4H-carborundum, aluminum-hydrogen pair (Al_Si–H_i), 4H polytype, charge -1, spin 1/2, on the quasi-cubic site of Si, about Cs symmetry, nucleus: Si with 4 C at 1.87 to 1.91 Å and 1 H at 1.94 Å, 1.94 Å from the atom with the most spin, mean of 2 alike by PBEsol on HSE06 geometries (remark: this charge is never the stable one) → N↑ − N↓ in the atom's Voronoi cell 0.019 electrons
α-quartz SiO2 (space group P3221), B on Si's site next to Ga on Si's site, charge -1, spin 1/2, about C1 symmetry, nucleus: Si with 4 O at 1.60 to 1.62 Å, 3.56 Å from the atom with the most spin by HSE06 hybrid DFT → N↑ − N↓ in the atom's Voronoi cell 0.001 electrons, d contribution to the site's PAW-sphere spin magnetisation 0.001 electrons
ferroelectric orthorhombic hafnium dioxide, nitrogen-vacancy pair (N_O–V_O), charge 0, spin 1/2, on the O site with 3 Hf at a mean 2.10 Å and the O site with 4 Hf at a mean 2.18 Å, about C1 symmetry, nucleus: Hf with 6 O at 2.06 to 2.26 Å and 1 N at 2.14 Å, 6.39 Å from the atom with the most spin by HSE06 hybrid DFT (remark: the electron may be partly the host's own) → N↑ − N↓ in the atom's Voronoi cell 0.010 electrons, s-orbital spin population in the atom's PAW sphere 0.001 electrons, local p-channel spin population (PAW-sphere projection) 0.001 electrons, d contribution to the site's PAW-sphere spin magnetisation 0.008 electrons
zinc-blende Si0.5Ge0.5, carbon interstitial, an ordered alloy, charge +1, spin 1/2, about C2v symmetry, nucleus: Ge with 1 C at 1.88 Å and 2 Si at 2.33 Å, 1.88 Å from the atom with the most spin by r²SCAN on HSE06 geometries (remark: sensitive to the k-mesh) → N↑ − N↓ in the atom's Voronoi cell -0.003 electrons
diamond cubic elemental silicon (space group Fd-3m), silver-hydrogen pair (Ag_Si–H_i), charge +1, spin 1/2, about C1 symmetry, nucleus: Si with 4 Si at 2.35 to 2.36 Å, 3.74 Å from the atom with the most spin by PBEsol on HSE06 geometries → N↑ − N↓ in the atom's Voronoi cell 0.028 electrons
rutile stannic oxide (space group P4_2/mnm), vacancy-hydrogen pair (V_Sn–H_i), charge -2, spin 1/2, about C1 symmetry, nucleus: Sn with 6 O at 2.02 to 2.07 Å, 2.07 Å from the atom with the most spin by HSE06 hybrid DFT → N↑ − N↓ in the atom's Voronoi cell -0.007 electrons, s-orbital spin population in the atom's PAW sphere -0.005 electrons, local p-channel spin population (PAW-sphere projection) -0.008 electrons, d contribution to the site's PAW-sphere spin magnetisation -0.001 electrons, f-orbital spin population in the atom's PAW sphere 0.003 electrons
beta-trisilicon tetranitride (space group P6_3/m), boron-carbon pair (B_Si–C_Si), charge +1, spin 1, about Cs symmetry, nucleus: Si with 4 N at 1.70 to 1.81 Å, 1.81 Å from the atom with the most spin by r²SCAN on HSE06 geometries → N↑ − N↓ in the atom's Voronoi cell 0.000 electrons
zincite (zinc(II) oxide), copper-hydrogen pair (Cu_Zn–H_i), charge +1, spin 1/2, about Cs symmetry, nucleus: Cu with 3 O at 1.84 to 1.90 Å and 1 H at 1.99 Å, part of the defect and with the most spin by PBEsol on HSE06 geometries → N↑ − N↓ in the atom's Voronoi cell 0.496 electrons
bixbyite In2O3 (space group Ia-3), Cr on In's site, charge 0, spin 3/2, on the In site with 6 O at a mean 2.18 Å, about S6 symmetry, nucleus: Cr with 6 O at 2.05 Å, part of the defect and with the most spin by HSE06 hybrid DFT → N↑ − N↓ in the atom's Voronoi cell 2.918 electrons, s-orbital spin population in the atom's PAW sphere 0.026 electrons, local p-channel spin population (PAW-sphere projection) 0.026 electrons, d contribution to the site's PAW-sphere spin magnetisation 2.866 electrons